Computed values

Y2Co3Ga9 [Cmcm]
functional: r²SCAN
electronic density of states at the Fermi level N(EF): 0.35 per eV per atom